Calculated properties

With r2SCAN+U, we obtain for triclinic titanium tantalum tungsten oxide TiTaWO6 (P1) a volume of 11 Å^3/atom.